{"formula": "orthorhombic AgMo", "sg": "No. 65", "case": "-2% uniaxial strain along [001]", "xc": "GGA-PBEsol", "longest Ag bond length in the first coordination shell [Å]": 2.897, "mean transverse strain ε_trans [%]": 0.563}
{"formula": "cubic PbGe", "sg": "No. 216", "xc": "PET-OMAD-S (machine-learned potential)", "Hill shear modulus [GPa]": 10.26, "Hill Young's modulus EH [GPa]": 28.28, "elastic modulus C11 [GPa]": 45.11, "elastic modulus C12 [GPa]": 35.67, "elastic modulus C44 [GPa]": 17.11}
{"formula": "trigonal SiTe₂ (silicon ditelluride)", "sg": "No. 164", "case": "on the lattice of VTe2", "xc": "PBE+D3(BJ)", "average nearest-neighbor distance [Å]": 2.664, "average distance from the Si site to its 6 nearest neighbors [Å]": 2.664}
{"formula": "rhombohedral Ge₂STe", "sg": "No. 166", "xc": "GGA-PBEsol", "density ρ [g/cm³]": 5.699, "average nearest-neighbor distance [Å]": 2.764, "lattice constant a [Å]": 3.987, "c-axis lattice parameter [Å]": 19.36, "average distance from the Ge site to its 6 nearest neighbors [Å]": 2.815}